1. YSc₃Se₂ (C2/m): r2SCAN density of states at the Fermi level 0.43 per eV per atom